Q: What does MACE-MPA-0 (machine-learned potential) give for Ca$_{2}$LaYGa$_{4}$Ge$_{4}$ (space group C2/m, No. 12)?
A: The V/N is 23 A^3/atom.

Task: estimate the r2SCAN+D3(BJ) result for Cu$_{8}$In intermetallic (space group I4/mmm, No. 139).
Answer: V/N 12 A^3/atom

Task: estimate the DFT-PBEsol result for Ag$_{6}$InAu intermetallic (space group P4/mmm, No. 123).
Answer: V/N 17 A^3/atom

Task: estimate the PET-OMat-S (machine-learned potential) result for YLu$_{5}$Ru$_{4}$Ni$_{2}$ intermetallic (space group I4/mmm, No. 139).
Answer: V/N 18 A^3/atom

Task: estimate the PET-MAD-S 1.6 (machine-learned potential) result for MgHgCd$_{6}$S$_{4}$Se$_{4}$ (space group Pm, No. 6).
Answer: V/N 27 A^3/atom

Q: What does DFT-HSE06 give for AuCu$_{2}$Mg intermetallic (space group F222, No. 22)?
A: The V/N is 15 A^3/atom.

Q: What does DFT-r2SCAN give for Zr8Cu (space group I4/mmm)?
A: The V/N is 22 A^3/atom.

Q: What does r2SCAN+D3(BJ) give for Al2SnI6 (space group R3)?
A: The V/N is 41 A^3/atom.

Q: What does DFT-HSE06 give for LiMg$_{3}$W$_{2}$Pd$_{18}$ intermetallic (space group I4mm, No. 107)?
A: The V/N is 15 A^3/atom.

Task: estimate the r2SCAN+D3(BJ) result for V$_{2}$Sn$_{2}$S$_{3}$Se$_{5}$ (space group Cm, No. 8) (remark: doubtful).
Answer: V/N 22 A^3/atom

Task: estimate the MACE-MPA-0+D3(BJ) (machine-learned potential) result for WMoS$_{3}$Se (space group Cm, No. 8).
Answer: V/N 18 A^3/atom

Q: What does DFT-PBEsol give for ordered Mg$_{0.375}$Zn$_{0.625}$O (space group Pm, No. 6)?
A: The V/N is 12 A^3/atom.

Q: What does DFT-PBEsol give for K$_{3}$Ag$_{3}$Sb$_{2}$ (potassium silver antimonide) (space group R$\bar{3}$m, No. 166)?
A: The V/N is 30 A^3/atom.

Q: What does DFT-PBEsol give for CeCuOTe (space group P4/nmm)?
A: The V/N is 19 A^3/atom.

Q: What does DFT-HSE06 give for AgAl$_{3}$P$_{2}$Te$_{2}$ (space group P$\bar{4}$m2, No. 115)?
A: The V/N is 25 A^3/atom.

Task: estimate the DFT-r2SCAN result for Ca$_{3}$PdZn$_{8}$ intermetallic (space group C2/m, No. 12).
Answer: V/N 18 A^3/atom

Q: What does DFT-r2SCAN give for Ti$_{4}$SiC$_{2}$S (space group Amm2, No. 38)?
A: The V/N is 13 A^3/atom.

Task: estimate the SevenNet-0 (machine-learned potential) result for MoRh$_{2}$ intermetallic (space group P2$_{1}$/m, No. 11).
Answer: V/N 15 A^3/atom

Q: What does DFT-HSE06 give for Cu$_{2}$ZrSTe$_{2}$ (space group C2/m, No. 12)?
A: The V/N is 24 A^3/atom.

Task: estimate the r2SCAN+rVV10 result for Ag2PbMnCl6 (space group R-3).
Answer: V/N 25 A^3/atom

Task: estimate the DFT-PBEsol result for Mg$_{3}$Pd$_{2}$In intermetallic (space group P4/mmm, No. 123).
Answer: V/N 18 A^3/atom

Q: What does r2SCAN+rVV10 give for MnAsS$_{4}$ (space group C2/m, No. 12)?
A: The V/N is 19 A^3/atom.

Task: estimate the DFT-r2SCAN result for Sc4RuCu2Ga (space group R-3m).
Answer: V/N 17 A^3/atom

Q: What does DFT (LDA) give for CsClF$_{6}$ (space group R$\bar{3}$, No. 148)?
A: The V/N is 14 A^3/atom.